First-principles data

At the r2SCAN+U ΔSCF level, lanthanum calcium oxyborate (Cm, monoclinic) (site: Ca1) shows a Eu(II) luminescence Stokes shift of 1.04 eV.